First-principles data

- CaAlGeF in P4/nmm: DFT-HSE06 theoretical bandgap 0.28 eV